DFT results

formula & space group & functional & result \\
\hline
trigonal TlCoSbCl6 & No. 149 & r²SCAN+U+rVV10 & formation enthalpy -1.01 eV/atom \\
tetragonal TiNb5Sb2 & No. 115 & r2SCAN meta-GGA & elastic modulus c11 283 GPa; elastic modulus c12 114 GPa; elastic modulus c13 116 GPa; elastic modulus c33 283 GPa; elastic modulus c44 57.7 GPa; elastic modulus c66 51.4 GPa \\
orthorhombic Y3Co2Ge3 & No. 63 & r2SCAN meta-GGA & yttrium 4d density of states at the Fermi energy per eV per yttrium atom 0.30; cobalt 3d density of states at the Fermi energy per eV per cobalt atom 0.51; germanium 4s density of states at the Fermi energy per eV per germanium atom 0.011; germanium 4p density of states at the Fermi energy per eV per germanium atom 0.16 \\
trigonal Na3LaP2 & No. 164 & r2SCAN meta-GGA & computed energy gap 1.43 eV \\